Y4NO3 (space group Pm-3m) by SevenNet-l3i5 (machine-learned potential) -> bulk modulus B0 184 GPa
trigonal Se₄Sn₃Te₂ (space group P3m1, No. 156) by rev-vdW-DF2 -> E_f -0.11 eV/atom
tetragonal LaPd₂Zn₂ intermetallic (space group I4/mmm, No. 139) by MACE-MPA-0 (machine-learned potential) (remark: without LO-TO splitting) -> highest phonon wavenumber at q = 0 (without LO–TO splitting) 164 cm⁻¹
monoclinic ferrocene (C₁₀H₁₀Fe), pressurized to 4 GPa by HSEsol -> calculated Eg^dir 4.921 eV
tetragonal Bi₂S₂Te (space group I4/mmm, No. 139) by PBEsol -> E_f -0.17 eV/atom
tetragonal yttrium nickel silicide (Y₂Ni₅Si₂) (space group P4/mmm, No. 123) by SevenNet-l3i5 (machine-learned potential) (remark: without LO-TO splitting) -> highest phonon wavenumber at q = 0 (without LO–TO splitting) 383 cm⁻¹
Ni3CuSn3 (space group Cm) by r2SCAN -> E_f -0.05 eV/atom
trigonal rubidium manganese bismuth chloride (RbMnBiCl₆) (space group P312, No. 149) by PET-OMat-S (machine-learned potential) -> elastic stiffness constant C44 5.45 GPa, Hill-averaged Poisson ratio 0.325, polycrystalline P-wave velocity 2.598 km/s, polycrystalline transverse sound velocity 1.322 km/s, elastic-constant Debye temperature TD 136.6 K
tetragonal PtNi₄Al₅ intermetallic (space group P4/m, No. 83) by PET-OMat-S (machine-learned potential) -> V/N 12.6 Å³/atom
gamma-MoC (space group P-6m2), -0.75% biaxial strain in the (0001) plane by HISS -> calculated band-gap energy 0.00 eV [observed: unstrained MoC (NaCl type, Fm-3m): band gap = 0 eV (a metal, no gap)]
tetragonal RhCuPt₃ intermetallic (space group I4mm, No. 107) by BEEF-vdW -> calculated band-gap energy 0.00 eV
anti-La2O3-type Mg₃N₂ by LDA -> E_f -0.89 eV/atom [observed: Mg3N2 (Ia-3): formation enthalpy = -461.8 kJ/mol, or -0.9572 eV/atom (298 K)]
monoclinic AlAsB₃N₃ (space group Pm, No. 6) by rev-vdW-DF2 -> V/N 10.1 Å³/atom
monoclinic Ta₃RhCo₄Ir₄ intermetallic (space group P2/m, No. 10) by PET-OMat-S (machine-learned potential) (remark: without LO-TO splitting) -> highest phonon wavenumber at q = 0 (without LO–TO splitting) 239 cm⁻¹
orthorhombic MnCo₂Pd₅ intermetallic (space group Cmmm, No. 65) by PBEsol -> V/N 13.5 Å³/atom
rhombohedral silver lead molybdenum oxide (Ag₂PbMo₂O₈) (space group R3̄m, No. 166) by r2SCAN -> hole eff. mass (directional harmonic avg.) 0.834 m_0
monoclinic iron cobalt silicide (FeCo₃Si₂) (space group C2/m, No. 12), pressurized to 7.5 GPa by HSE06 (remark: doubtful) -> DOS near EF (about ±0.2 eV) 0.093 states/eV per atom, spin polarization near EF 100 %, largest single-site spin moment (m_max) 3.307 μB
tetragonal yttrium palladium phosphide (YPd₂P₂) (space group P4/nmm, No. 129) by WC (remark: doubtful: it includes the strain energy of another functional's geometry) -> E_f -0.96 eV/atom
MgAgZn2S4 (space group Ama2) by r2SCAN+SOC -> V/N 21.1 Å³/atom
hexagonal Xe (space group P6₃/mmc, No. 194), pressurized to 4 GPa by HSE06+D3 -> calculated band-gap energy 7.69 eV [observed: Xe (solid): band gap = 9.3 eV (solid, at zero pressure)]
triclinic Ag₂SSiTe₃Zn (space group P1, No. 1) by PET-OMat-S (machine-learned potential) -> V/N 28.1 Å³/atom
VSn2 (space group Fddd) by PBEsol -> elastic-constant Debye temperature TD 329.9 K
C10H6Cl2AuI4N2 (space group P-1), -2% biaxial strain in the (001) plane by r2SCAN+D3(BJ) -> lattice constant a 6.580 Å, unit-cell edge length b 8.416 Å, unit-cell parameter c 8.983 Å, ρ_calc 3.513 g/cc, average nearest-neighbor distance 1.465 Å, d_min(H–first shell) 1.080 Å
Li2BaNb2O7 (space group I4/mmm), on the lattice of Li2SrNb2O7 by r2SCAN -> hole eff. mass (directional harmonic avg.) 1.507 m_0